With r2SCAN+SOC, we obtain for C₁₀H₉BrRu [P2₁/m, monoclinic] a valence-band spin splitting Δv of 0.00 meV, a k-linear spin-splitting coefficient of the valence band of 0.00 eV Å, a CB spin splitting of 0.00 meV and a coefficient α of the linear-in-k spin splitting in the conduction band of 0.00 eV Å. With r2SCAN+SOC, we obtain for Rb₂ZnGeCl₆ [R3̄, rhombohedral] a valence-band spin splitting Δv of 0.00 meV, a k-linear spin-splitting coefficient of the valence band of 0.00 eV Å, a CB spin splitting of 0.00 meV and a coefficient α of the linear-in-k spin splitting in the conduction band of 0.00 eV Å. With r2SCAN+SOC, we obtain for hydrazinium cadmium sulfate [P1̄, triclinic] a valence-band spin splitting Δv of 0.00 meV, a k-linear spin-splitting coefficient of the valence band of 0.00 eV Å, a CB spin splitting of 0.00 meV and a coefficient α of the linear-in-k spin splitting in the conduction band of 0.00 eV Å. With r2SCAN+SOC, we obtain for Mg30CdZnO32 [P4/mmm] a valence-band spin splitting Δv of 0.00 meV, a k-linear spin-splitting coefficient of the valence band of 0.00 eV Å, a CB spin splitting of 0.00 meV and a coefficient α of the linear-in-k spin splitting in the conduction band of 0.00 eV Å. Calculations on Ca₆PtO₈ [Fm3̄m, cubic] with r2SCAN+SOC yield a valence-band spin splitting Δv of 0.00 meV, a k-linear spin-splitting coefficient of the valence band of 0.00 eV Å, a CB spin splitting of 0.00 meV and a coefficient α of the linear-in-k spin splitting in the conduction band of 0.00 eV Å. Calculations on AsP3 [Pm] with r2SCAN+SOC yield a valence-band spin splitting Δv of 4 meV, a CB spin splitting of 0.00 meV and a coefficient α of the linear-in-k spin splitting in the conduction band of 0.19 eV Å. Calculations on selenium disulphide [C2, monoclinic] with r2SCAN+SOC yield a valence-band spin splitting Δv of 11 meV, a k-linear spin-splitting coefficient of the valence band of 0.22 eV Å, a CB spin splitting of 9 meV and a coefficient α of the linear-in-k spin splitting in the conduction band of 0.20 eV Å. With r2SCAN+SOC, we obtain for BaAgB₃S₆ [Cc, monoclinic] a valence-band spin splitting Δv of 39 meV and a CB spin splitting of 4 meV. With r2SCAN+SOC, we obtain for C₇H₃KN₂O₆ [C2/c, monoclinic] a valence-band spin splitting Δv of 0.00 meV, a k-linear spin-splitting coefficient of the valence band of 0.00 eV Å, a CB spin splitting of 0.00 meV and a coefficient α of the linear-in-k spin splitting in the conduction band of 0.00 eV Å. Calculations on Na₂BaThF₈ [C2, monoclinic] with r2SCAN+SOC yield a valence-band spin splitting Δv of 25 meV, a k-linear spin-splitting coefficient of the valence band of 0.14 eV Å, a CB spin splitting of 0.00 meV and a coefficient α of the linear-in-k spin splitting in the conduction band of 0.09 eV Å. Calculations on PbAcO₂Cl [I4mm, tetragonal] with r2SCAN+SOC yield a valence-band spin splitting Δv of 63 meV, a CB spin splitting of 55 meV and a coefficient α of the linear-in-k spin splitting in the conduction band of 0.80 eV Å. With r2SCAN+SOC, we obtain for RhSbO₄ [Imma, orthorhombic] a valence-band spin splitting Δv of 0.00 meV, a k-linear spin-splitting coefficient of the valence band of 0.00 eV Å, a CB spin splitting of 0.00 meV and a coefficient α of the linear-in-k spin splitting in the conduction band of 0.00 eV Å. Calculations on Li₄AsF [Cmc2₁, orthorhombic] with r2SCAN+SOC yield a valence-band spin splitting Δv of 0.00 meV, a k-linear spin-splitting coefficient of the valence band of 0.05 eV Å and a CB spin splitting of 0.00 meV. With r2SCAN+SOC, we obtain for Rb4NaH5 [R-3m] a valence-band spin splitting Δv of 0.00 meV, a k-linear spin-splitting coefficient of the valence band of 0.00 eV Å, a CB spin splitting of 0.00 meV and a coefficient α of the linear-in-k spin splitting in the conduction band of 0.00 eV Å. Calculations on TlSnS₃ [P1̄, triclinic] with r2SCAN+SOC yield a valence-band spin splitting Δv of 0.00 meV, a k-linear spin-splitting coefficient of the valence band of 0.00 eV Å, a CB spin splitting of 0.00 meV and a coefficient α of the linear-in-k spin splitting in the conduction band of 0.00 eV Å. Calculations on CsTl₂AgCl₄ [Cmcm, orthorhombic] with r2SCAN+SOC yield a valence-band spin splitting Δv of 0.00 meV, a k-linear spin-splitting coefficient of the valence band of 0.00 eV Å, a CB spin splitting of 0.00 meV and a coefficient α of the linear-in-k spin splitting in the conduction band of 0.00 eV Å. With r2SCAN+SOC, we obtain for BeGeN₂ [Pna2₁, orthorhombic] a valence-band spin splitting Δv of 0.00 meV and a CB spin splitting of 0.00 meV. With r2SCAN+SOC, we obtain for Rb₃GaS₃ [C2/m, monoclinic] a valence-band spin splitting Δv of 0.00 meV, a k-linear spin-splitting coefficient of the valence band of 0.00 eV Å, a CB spin splitting of 0.00 meV and a coefficient α of the linear-in-k spin splitting in the conduction band of 0.00 eV Å. Calculations on MgZrIrAl [F-43m] with r2SCAN+SOC yield a valence-band spin splitting Δv of 0.00 meV, a k-linear spin-splitting coefficient of the valence band of 0.05 eV Å, a CB spin splitting of 0.00 meV and a coefficient α of the linear-in-k spin splitting in the conduction band of 0.09 eV Å. With r2SCAN+SOC, we obtain for C₁₄H₁₉N₃ [P2₁, monoclinic] a valence-band spin splitting Δv of 0.00 meV and a CB spin splitting of 0.00 meV. With r2SCAN+SOC, we obtain for C₈H₆Cd₂I₄N₄ [P2₁/c, monoclinic] a valence-band spin splitting Δv of 0.00 meV, a k-linear spin-splitting coefficient of the valence band of 0.00 eV Å, a CB spin splitting of 0.00 meV and a coefficient α of the linear-in-k spin splitting in the conduction band of 0.00 eV Å. Calculations on Na₂LiVO₄ [Pmn2₁, orthorhombic] with r2SCAN+SOC yield a valence-band spin splitting Δv of 0.00 meV and a CB spin splitting of 0.00 meV. With r2SCAN+SOC, we obtain for BaSrPdO₃ [C2/m, monoclinic] a valence-band spin splitting Δv of 0.00 meV, a k-linear spin-splitting coefficient of the valence band of 0.00 eV Å, a CB spin splitting of 0.00 meV and a coefficient α of the linear-in-k spin splitting in the conduction band of 0.00 eV Å. With r2SCAN+SOC, we obtain for KCa7Si3O12F3 [P31c] a valence-band spin splitting Δv of 0.00 meV and a CB spin splitting of 0.00 meV.